DFT results

Q: What does r2SCAN on HSE06 geometries give for the oxygen–sulfur complex (O_{P}–S_{P}) in zinc-blende GaP in F-43m, no. 216 (charge +1, spin 1/2, about Cs symmetry, nucleus: P with 4 Ga at 2.36 to 2.37 Å, 9.81 Å from the atom with the most spin) (remark: this charge is never the stable one; the isotropic part lacks core polarization)?
A: The isotropic component of the phosphorus-31 hyperfine tensor is 8.17 MHz and the anisotropic part of the ³¹P hyperfine tensor, (A∥ − a_iso)/2 is 1.35 MHz.